First-principles data

Formula, Space group, System, Theory, Remark, Surface energy per unit area [J/m^2]
(100)-oriented N2ZnZr surface, "I41/amd, #141", -, r2SCAN, -, 1.2
(011)-oriented C2V3 surface, "Cmcm, #63", -, r2SCAN+rVV10, -, 3.2
(010)-oriented La4N3O surface, "Cmmm, #65", -, r2SCAN, -, 0.7
(110)-oriented MoOsTa2 surface, "Fm-3m, #225", -, r2SCAN, -, 3.2
(110)-oriented B4TaW2 surface, "Immm, #71", -, r2SCAN, -, 2.2
(101)-oriented Ca2GaPt2 surface, "C2/c, #15", -, r2SCAN, -, 1.0
(001)-oriented Al9Ca3Pd2 surface, "Immm, #71", -, r2SCAN+rVV10, -, 1.2
(100)-oriented ScSe4Te surface, "C2/m, #12", -, rev-vdW-DF2, -, 0.2
(10-11)-oriented AuPbSm surface, "P63/mmc, #194", -, r2SCAN, perhaps lowered by a distortion, 0.7
(110)-oriented inverse perovskite AlCSc3 surface, -, -, PBEsol, -, 1.9
(011)-oriented C4HfZr4 surface, "P-1, #2", -, r2SCAN, -, 2.5
Ta4Os, R-3m, (01-12) surface, r2SCAN, -, 3.0
(111)-oriented Na2S3Zn2 surface, "P21/c, #14", -, r2SCAN+rVV10, perhaps lowered by a distortion, 0.5
(001)-oriented Nb4Ru surface, "C2/m, #12", -, r2SCAN, -, 2.6
(01-12)-oriented C3NbZr2 surface, "P-3m1, #164", -, r2SCAN, -, 1.6
(100)-oriented O8Ru3Sr2 surface, "C2/m, #12", -, r2SCAN, -, 0.9
(103)-oriented BaCuFeO5Y surface, "P4mm, #99", -, r2SCAN, may be polar, 1.1
(010)-oriented Cs24O24Pr7Sc surface, "Cm, #8", -, r2SCAN, perhaps lowered by a distortion, 0.3
(31-1)-oriented C3Ta2Ti2 surface, "C2/m, #12", -, r2SCAN, -, 2.2
Ba3Zr2S7, I4/mmm, (100) surface, r2SCAN+rVV10, -, 0.7
(100)-oriented O3SnTi surface, "I4/m, #87", -, r2SCAN, -, 0.3
(201)-oriented AgSbTe surface, "C2/m, #12", -, r2SCAN+rVV10, -, 0.4
Fe8Co2Ga, C2/m, (401) surface, r2SCAN, -, 2.4
CsGaP, C2/m, (001) surface, r2SCAN+rVV10, -, 0.1